DFT results

Calculations on the reaction AlH3(NMe3) → AlH3* + NMe3 (AlH3(NMe3) = trihydrido(trimethylamine)aluminium) on methyl-terminated amorphous SiO2 with residual OH (2.8 Si-CH3 and 1.4 OH per nm²), a model of SiOCH (1.45 nm² supercell, gas pressure 10 Pa) with transition-state theory on ωB97M-V//r²SCAN+rVV10 (remark: r2SCAN+rVV10 missed its lab check on sticking probabilities; one patch of a glass that a learned potential made; the saddle may be that of another motion; the slab may have a lower form; with estimated vibrations) yield a log10 of the rate constant of the reaction from the adsorbed state in s⁻¹ (250 °C) of 4.0.

Calculations on the reaction O-[C2H6ClSi]* + MoCl5 → O-MoCl4* + [C2H6ClSi]Cl at a full inhibitor layer of dichlorodimethylsilane (bound by SiMe2Cl2 + H* → SiC2H6Cl* + HCl; 3.6 per nm²), less one molecule per cell, on a-Al2O3 with an OH site density of 7.2 sites/nm² (1.11 nm² supercell, gas pressure 10 Pa) with transition-state theory on optB88-vdW//r²SCAN+rVV10 (remark: not checked against measurements; an unconfirmed saddle; one patch of a glass that a learned potential made; the slab has a lower form; with estimated vibrations) yield a log10 of the rate constant of the reaction from the adsorbed state in s⁻¹ (400 °C) of -0.4.